DFT results

According to HSE06 on r2SCAN geometries, an H atom (neighbours Zn at 1.71 Å (which has 3 O), Zn at 1.85 Å (4 O); nearest O at 2.50 and 2.57 Å) with the most spin in its sphere at interstitial H (charge 0; as H on metal; nearest metals Zn at 1.7 Å, Zn at 1.9 Å, In at 2.7 Å, Ga at 2.9 Å and Ga at 3.1 Å) in amorphous InGaZnO4 quenched at 270 K/ps (remark: a learned potential made the glass; the structure isn't a minimum in HSE06; this form is never the stable one in HSE06) has an integrated s spin density within the atom's PAW sphere of 0.204 electrons.